First-principles data

[r2SCAN with hybrid band edges] a-Be2Y2O5/4H-SiC heterojunction (remark: a learned potential made the glass): valence band offset ΔEv (positive if lower in Be2Y2O5) = 2.46 eV
[r2SCAN+rVV10] Mo(110)–NaTaO3(120) interface (remark: this method failed a lab check: a work of adhesion's change between two substrates): work of interfacial separation per unit area = 1.63 J m⁻², Wad (capped at 2γ_metal) = 1.63 J m⁻², wetting angle θ = 121 deg
[r²SCAN] Ti3VC4 (R-3m): enthalpy of formation = -0.88 eV per atom
[G0W0 from r2SCAN] NaSi2N3 (P31): theoretical direct bandgap Eg,dir (G0W0 with SOC) = 6.39 eV, theoretical ΔEg (direct minus fundamental, SOC-corrected G0W0) = 0.00 eV
[r2SCAN+rVV10 with HSE06 band edges] orthorhombic Sr2Si(100) on SiO2(001) (I-42d): valence band offset ΔEv (positive if lower in SiO2) = 6.71 eV, conduction band offset ΔEc (positive if lower in SiO2) = -0.324 eV
[r2SCAN+rVV10] cubic CoSi2(110)/cubic SrO(100) stack, lattice match 2: d_min (film–substrate) = 2.01 angstrom, interface dipole = 2.46 eV
[r²SCAN] Hf2FeCoSb2 (P-4m2): enthalpy of formation = -0.51 eV per atom
[r2SCAN+rVV10 with HSE06 band edges] P3121 BeF2(10-10) on Pna21 BeSiN2(010): valence band offset ΔEv (positive if lower in BeSiN2) = -4.29 eV, conduction band offset ΔEc (positive if lower in BeSiN2) = 0.275 eV
[r2SCAN+rVV10] monoclinic Pt3Si(11-1)/cubic CaS(100) stack: d_min (film–substrate) = 2.41 angstrom, interface dipole = 2.22 eV
[r2SCAN+rVV10 with HSE06 band edges] Fm-3m CdO(100) on Cmc21 Bi2SiO5(100): valence band offset ΔEv (positive if lower in Bi2SiO5) = 0.370 eV, conduction band offset ΔEc (positive if lower in Bi2SiO5) = -2.49 eV
[r2SCAN+rVV10 with HSE06 band edges] P63/m Ti3Se4(10-10) on Fm-3m NaBr(110) (remark: this method failed a lab check: a barrier's change between two metals on one substrate): electron barrier height = 0.779 eV, hole barrier height = 4.56 eV
[r2SCAN+rVV10 with HSE06 band edges] cubic LiBr(100) on rhombohedral NaErS2(10-14), lattice match 2 (remark: 4f levels left out): valence band offset ΔEv (positive if lower in NaErS2) = -1.16 eV, conduction band offset ΔEc (positive if lower in NaErS2) = 1.84 eV
[r2SCAN+rVV10 with HSE06 band edges] film of trigonal TiTe2(0001) on trigonal Mg3Sb2(0001) (remark: this method failed a lab check: a barrier's change between two metals on one substrate): electron barrier height = 0.728 eV, hole barrier height = -0.211 eV
[r2SCAN+rVV10 with HSE06 band edges] cubic NaF(100) on cubic SrTiO3(100): valence band offset ΔEv (positive if lower in SrTiO3) = -2.31 eV, conduction band offset ΔEc (positive if lower in SrTiO3) = 3.19 eV
[r²SCAN] CaPdO3 (Pnma): ρ = 5.65 g/cc, decomposition energy (negative if stable) = 41 meV/atom, cohesive energy (E_coh) = 4.59 eV per atom
[HSE06 + SOC] Ge/In0.0625Ga0.9375P0.3125Sb0.6875 grown on In0.75Al0.25P(110): valence band offset ΔEv (positive if lower in In0.0625Ga0.9375P0.3125Sb0.6875) = 0.0548 eV, theoretical Eg(Ge) = 0.250 eV, theoretical Eg(In0.0625Ga0.9375P0.3125Sb0.6875) = 0.771 eV
[r2SCAN+rVV10] Sb2Te3 on MoS2: adhesion energy = 16.0 meV/Å^2, interlayer spacing = 3.50 angstrom, interface dipole = -0.124 eV
[r2SCAN+rVV10] cubic AlP(110)/rhombohedral LaAlO3(10-14) stack: interface separation energy = 2.10 J m⁻², d_min (film–substrate) = 1.82 angstrom, interface dipole = 2.00 eV
[r2SCAN+rVV10 with HSE06 band edges] cubic Bi4Si3O12(110) on cubic BeS(110): valence band offset ΔEv (positive if lower in BeS) = -0.910 eV, conduction band offset ΔEc (positive if lower in BeS) = -0.154 eV
[HSE06 + SOC] InAs1−xSbx (x = 0.0625)/In0.5Al0.5As0.5Sb0.5 grown on GaSb(001): conduction band offset ΔEc (positive if lower in InAs0.9375Sb0.0625) = 0.875 eV, valence band offset ΔEv (positive if lower in In0.5Al0.5As0.5Sb0.5) = -0.0496 eV, theoretical Eg(InAs0.9375Sb0.0625) = 0.208 eV, theoretical Eg(In0.5Al0.5As0.5Sb0.5) = 1.03 eV
[r2SCAN+rVV10] cubic CdTe(110)/rhombohedral RbLaO2(10-14) stack: interface separation energy = 0.426 J m⁻², d_min (film–substrate) = 2.13 angstrom, interface dipole = 1.56 eV
[r2SCAN+rVV10 with HSE06 band edges] cubic SrTiO3(100) on orthorhombic CuSbS2(001): valence band offset ΔEv (positive if lower in CuSbS2) = -0.138 eV, conduction band offset ΔEc (positive if lower in CuSbS2) = 1.56 eV
[r2SCAN+rVV10] cubic CdTe(110)/tetragonal HgI2(001) stack: interface separation energy = 0.201 J m⁻², d_min (film–substrate) = 3.49 angstrom, interface dipole = 0.107 eV
[r2SCAN+rVV10 with HSE06 band edges] cubic KF(100) on cubic MnS(100): valence band offset ΔEv (positive if lower in MnS) = -5.39 eV, conduction band offset ΔEc (positive if lower in MnS) = 0.188 eV